DFT results

Ge14 Sb2 Se19 in P1, close pair; rVV10; shortest Sb–Sb distance 2.998 Å
Rh6Sn6SbS5 in P-1, middle pair; r²SCAN; shortest Sb–Sb distance 4.061 Å
Ta3W3S6SbTe5 in Cm, middle pair; r²SCAN+D3(BJ); shortest Sb–Sb distance 3.851 Å
Mg2Cu4Si2S2SbTe5 in P1, far pair; r²SCAN; shortest Sb–Sb distance 5.941 Å
Ir7SbSi10 in Pm, middle pair; r²SCAN; shortest Sb–Sb distance 3.694 Å
Ge6 Sb1 Sc9 in P-6, close pair; r²SCAN; shortest Sb–Sb distance 3.161 Å
Ge6 Sb1 Si9 in P1, close pair; r²SCAN; shortest Sb–Sb distance 2.811 Å
Ge7 Sb1 Si16 in Pm, middle pair; r²SCAN; shortest Sb–Sb distance 3.900 Å